DFT results

SrYPd2 (space group P4/mmm); DFT (r2SCAN); enthalpy of formation: -0.7 eV atom⁻¹
Ni2Rh4IrPt (space group P4/mmm); DFT (r2SCAN); enthalpy of formation: 0.0 eV atom⁻¹
C11H10O4 (space group P-1); r2SCAN+rVV10; enthalpy of formation: -0.3 eV atom⁻¹
PtRhO2 (space group R-3m); DFT (r2SCAN); enthalpy of formation: -0.7 eV atom⁻¹